Simulation summary

Within r2SCAN, Tl2Sr(CO3)2 in R-3m, rhombohedral is found to have a ΔE_f of -1.76 eV atom⁻¹.
LaAu in Pm-3m was studied in r2SCAN, where its ΔE_f equals -0.84 eV atom⁻¹.
ErVO3 in Pnma, orthorhombic was studied in r2SCAN, where its ΔE_f equals -3.35 eV atom⁻¹.
Within r2SCAN, TiV2 in P6/mmm, hexagonal is found to have a ΔE_f of 0.14 eV atom⁻¹.
Within r2SCAN, Na2ZnS2 in Ibam, orthorhombic is found to have a ΔE_f of -1.17 eV atom⁻¹.
Within r²SCAN+U, SrNi2(AsO4)2 in R-3, rhombohedral is found to have a ΔE_f of -1.81 eV atom⁻¹.
Within r2SCAN, EuIr2Si2 in I4/mmm is found to have a ΔE_f of -1.05 eV atom⁻¹.
Within r2SCAN, half-Heusler MgNiBi in F-43m, cubic is found to have a ΔE_f of -0.21 eV atom⁻¹.